Simulation summary

[transition-state theory on r2SCAN+rVV10] methylated silica glass (SiCOH) with three Si atoms per methyl group (simulation cell Si30C10O55H30), reaction Si-O + H2S → Si-SH + H-O of one molecule with one Si-O bond, single reaction site picked for a low TS: breaking bond 1.62 Å, first shell of attacked Si 4 O, first shell of leaving O 2 Si, angle at leaving atom 122° (remark: not checked against measurements; the glass is a bond-switching model; no tunnelling or back reaction): log10 of the frequency factor in s⁻¹ at 900 °C, zero-point term included = 11.3
[transition-state theory on r2SCAN+rVV10] glassy GeSe, reaction Ge-Ge + H2 → Ge-H + H-Ge of one molecule with one Ge-Ge bond, one scissile bond of 2.7 Å chosen for a low-energy transition state, 3 Se and 1 Ge around the attacked Ge, 2 Se and 2 Ge around the leaving Ge at 101°, 113° and 127° to the scissile bond (remark: not checked against measurements; a learned potential made the glass; other bonds change too; no tunnelling or back reaction): log10 of the frequency factor in s⁻¹ at 25 °C, zero-point term included = 13.6, log10 of the rate constant in s⁻¹ from the pre-reaction complex at 400 °C = 10.4, log10(r/s⁻¹) for the per-bond rate r at 400 °C and an equilibrium gas pressure of 1 bar = 1.0, log10 of the frequency factor in s⁻¹ at 400 °C, zero-point term included = 13.5, log10 of the rate constant in s⁻¹ from the pre-reaction complex at 900 °C = 11.7, log10(r/s⁻¹) for the per-bond rate r at 900 °C and an equilibrium gas pressure of 1 bar = 4.0
[transition-state theory on r2SCAN+rVV10] glassy HfSiO4, reaction Si-O + HBr → Si-Br + H-O of one molecule with one Si-O bond, for one 1.61 Å Si–O bond chosen for a low-energy transition state, attacked Si bonded to 4 O, leaving O bonded to 1 Si and 1 Hf with a bond angle of 109° (remark: not checked against measurements; a learned potential made the glass; other bonds change too; the molecule is no longer intact at the start; rough, as the saddle's unstable mode wasn't resolved; the attacked bond doesn't fully break; a higher saddle may lie on the way; no tunnelling or back reaction): log10 of the frequency factor in s⁻¹ at 25 °C, zero-point term included = 12.4, log10 of the frequency factor in s⁻¹ at 400 °C, zero-point term included = 12.7, log10 of the frequency factor in s⁻¹ at 900 °C, zero-point term included = 12.8
[transition-state theory on r2SCAN+rVV10] a-SiOₓ (x = 1.75, Si40O70 model), reaction Si-Si + NH3 → Si-NH2 + H-Si of one molecule with one Si-Si bond, Si–Si bond of 2.3 Å selected to give a low product energy, with 3 O and 1 Si around the attacked Si and 3 O plus 1 Si on the leaving Si, at angles of 110°, 110° and 111° to the bond (remark: not checked against measurements; the glass is a bond-switching model; other bonds change too; no tunnelling or back reaction): log10 of the frequency factor in s⁻¹ at 900 °C, zero-point term included = 13.6
[transition-state theory on r2SCAN+rVV10] amorphous Ga2O3, reaction Ga-O + NH3 → Ga-NH2 + H-O of one molecule with one Ga-O bond, at one 1.78 Å bond picked for a low transition state, with the attacked Ga bonded to 4 O, and the leaving O to 2 Ga at an angle of 140° to the bond (remark: not checked against measurements; a learned potential made the glass; other bonds change too; the attacked bond doesn't fully break; no tunnelling or back reaction): log10 of the frequency factor in s⁻¹ at 25 °C, zero-point term included = 15.3, log10 of the frequency factor in s⁻¹ at 400 °C, zero-point term included = 14.1, log10 of the frequency factor in s⁻¹ at 900 °C, zero-point term included = 13.7
[transition-state theory on r2SCAN+rVV10] amorphous TiSi2O6, reaction Si-O + H2O → Si-OH + H-O of one molecule with one Si-O bond, at one 1.64 Å bond picked for a low product, with the attacked Si bonded to 4 O, and the leaving O to 1 Si and 1 Ti at an angle of 140° to the bond (remark: not checked against measurements; a learned potential made the glass; other bonds change too; includes the molecule's move from another atom, where it may react more easily; no tunnelling or back reaction): log10 of the frequency factor in s⁻¹ at 25 °C, zero-point term included = 13.7, log10 of the frequency factor in s⁻¹ at 400 °C, zero-point term included = 13.3, log10 of the frequency factor in s⁻¹ at 900 °C, zero-point term included = 13.2
[transition-state theory on r2SCAN+rVV10] glassy LaAlO3, reaction La-O + CH3OH → La-OCH3 + H-O of one molecule with one La-O bond, at a representative 2.68 Å La–O bond, with the attacked La coordinated by 6 O, and the leaving O by 1 Al and 3 La at 92°, 100° and 141° to that bond (remark: not checked against measurements; a learned potential made the glass; other bonds change too; the attacked bond doesn't fully break; no tunnelling or back reaction): log10 of the frequency factor in s⁻¹ at 25 °C, zero-point term included = 15.5, log10 of the frequency factor in s⁻¹ at 400 °C, zero-point term included = 14.3, log10 of the frequency factor in s⁻¹ at 900 °C, zero-point term included = 14.0
[transition-state theory on r2SCAN+rVV10] amorphous SiOCN (hydrogen content 11 at.%, cell composition Si40O40N18C10H14), reaction Si-N + HBr → Si-Br + H-N of one molecule with one Si-N bond, for a representative 1.74 Å Si–N bond, attacked Si coordinated by 3 O and 1 N, leaving N by 1 H and 2 Si at 107° and 139° to the bond (remark: not checked against measurements; the glass is a bond-switching model; the attacked bond doesn't fully break; no tunnelling or back reaction): log10 of the frequency factor in s⁻¹ at 25 °C, zero-point term included = 12.6, log10 of the rate constant in s⁻¹ from the pre-reaction complex at 400 °C = -4.6, log10(r/s⁻¹) for the per-bond rate r at 400 °C and an equilibrium gas pressure of 1 bar = -8.5, log10 of the frequency factor in s⁻¹ at 400 °C, zero-point term included = 12.2, log10 of the rate constant in s⁻¹ from the pre-reaction complex at 900 °C = 2.5, log10(r/s⁻¹) for the per-bond rate r at 900 °C and an equilibrium gas pressure of 1 bar = -2.7
[transition-state theory on r2SCAN+rVV10] glassy Si4O5N2, reaction Si-N + H2 → Si-H + H-N of one molecule with one Si-N bond, single bond of length 1.8 Å chosen for a low saddle-point energy, nearest neighbours 3 N and 1 O for the attacked Si and 3 Si for the leaving N, angles to the bond at the latter 88° and 129° (remark: not checked against measurements; a learned potential made the glass; no tunnelling or back reaction): log10 of the frequency factor in s⁻¹ at 25 °C, zero-point term included = 9.5, log10 of the rate constant in s⁻¹ from the pre-reaction complex at 400 °C = -1.6, log10(r/s⁻¹) for the per-bond rate r at 400 °C and an equilibrium gas pressure of 1 bar = -4.5, log10 of the frequency factor in s⁻¹ at 400 °C, zero-point term included = 9.7, log10 of the rate constant in s⁻¹ from the pre-reaction complex at 900 °C = 3.1, log10(r/s⁻¹) for the per-bond rate r at 900 °C and an equilibrium gas pressure of 1 bar = 0.2
[transition-state theory on r2SCAN+rVV10] H-free amorphous silicon oxycarbide with 9 at.% C (Si42C10O64 model), reaction Si-O + HBr → Si-Br + H-O of one molecule with one Si-O bond, one representative site, d(Si–O) = 1.67 Å, ∠Si–O–Si = 131°, attacked Si bound to 3 O + 1 C, leaving O to 2 Si (remark: not checked against measurements; the glass is a bond-switching model; no tunnelling or back reaction): log10 of the frequency factor in s⁻¹ at 25 °C, zero-point term included = 10.5, log10 of the rate constant in s⁻¹ from the pre-reaction complex at 400 °C = -7.8, log10(r/s⁻¹) for the per-bond rate r at 400 °C and an equilibrium gas pressure of 1 bar = -11.3, log10 of the frequency factor in s⁻¹ at 400 °C, zero-point term included = 11.1, log10 of the rate constant in s⁻¹ from the pre-reaction complex at 900 °C = 0.5, log10(r/s⁻¹) for the per-bond rate r at 900 °C and an equilibrium gas pressure of 1 bar = -4.5
[transition-state theory on r2SCAN+rVV10] glassy TeO2, reaction Te-O + NH3 → Te-NH2 + H-O of one molecule with one Te-O bond, attack at the Te of one TeO4 unit, 1.99 Å bond taken as typical, leaving O shared by 2 Te with a bridging angle of 123° (remark: not checked against measurements; a learned potential made the glass; other bonds change too; includes the molecule's move from another atom, where it may react more easily; the attacked bond doesn't fully break; no tunnelling or back reaction): log10 of the frequency factor in s⁻¹ at 25 °C, zero-point term included = 14.9, log10 of the rate constant in s⁻¹ from the pre-reaction complex at 400 °C = 1.9, log10 of the frequency factor in s⁻¹ at 400 °C, zero-point term included = 13.8, log10 of the rate constant in s⁻¹ from the pre-reaction complex at 900 °C = 6.6, log10 of the frequency factor in s⁻¹ at 900 °C, zero-point term included = 13.4
[transition-state theory on r2SCAN+rVV10] glassy ZrO2, reaction Zr-O + H2S → Zr-SH + H-O of one molecule with one Zr-O bond, one Zr–O bond (2.23 Å, chosen for a low saddle-point energy), Zr under attack 6-fold coordinated by O, leaving O 4-fold by Zr at 96°, 100° and 121° to the bond (remark: not checked against measurements; a learned potential made the glass; other bonds change too; includes the molecule's move from another atom, where it may react more easily; the attacked bond doesn't fully break; no tunnelling or back reaction): log10 of the frequency factor in s⁻¹ at 25 °C, zero-point term included = 14.4, log10 of the frequency factor in s⁻¹ at 400 °C, zero-point term included = 13.6, log10 of the frequency factor in s⁻¹ at 900 °C, zero-point term included = 13.4
[transition-state theory on r2SCAN+rVV10] amorphous H12Si108 (a-Si:H, 10 at.% H), reaction Si-H + HBr → Si-Br + H2 of one molecule with one Si-H bond, one typical site, bond length 1.5 Å, first shell of attacked Si: H 1.50 Å, Si 2.33 Å, Si 2.35 Å, Si 2.48 Å, first shell of leaving H: 1 Si (remark: not checked against measurements; a learned potential made the glass; no tunnelling or back reaction): log10 of the frequency factor in s⁻¹ at 25 °C, zero-point term included = 12.8, log10 of the rate constant in s⁻¹ from the pre-reaction complex at 400 °C = 12.5, log10 of the frequency factor in s⁻¹ at 400 °C, zero-point term included = 12.9, log10 of the rate constant in s⁻¹ from the pre-reaction complex at 900 °C = 12.7, log10 of the frequency factor in s⁻¹ at 900 °C, zero-point term included = 13.0
[transition-state theory on r2SCAN+rVV10] glassy InGaZnO4, reaction In-O + H2 → In-H + H-O of one molecule with one In-O bond, one reaction site selected for a low transition state, bond length 2.09 Å, 5 O on the attacked In, 1 Zn and 2 In on the leaving O, angles to that bond at O of 93° and 132° (remark: not checked against measurements; a learned potential made the glass; other bonds change too; reducing the cations instead may be far more favourable; no tunnelling or back reaction): log10 of the frequency factor in s⁻¹ at 25 °C, zero-point term included = 12.9, log10 of the frequency factor in s⁻¹ at 400 °C, zero-point term included = 12.6, log10 of the frequency factor in s⁻¹ at 900 °C, zero-point term included = 12.4
[transition-state theory on r2SCAN+rVV10] organosilicate glass (SiCOH) with one methyl group to each Si (modelled as Si22C22O33H66), reaction Si-CH3 + CH3OH → Si-OCH3 + CH4 of one molecule with one Si-CH3 bond, at one 1.84 Å bond picked as typical, with the attacked Si bonded to 3 O and 1 C, and the leaving C to 3 H and 1 Si at angles of 110°, 111° and 112° to the bond (remark: not checked against measurements; the glass is a bond-switching model; no tunnelling or back reaction): log10 of the frequency factor in s⁻¹ at 900 °C, zero-point term included = 12.8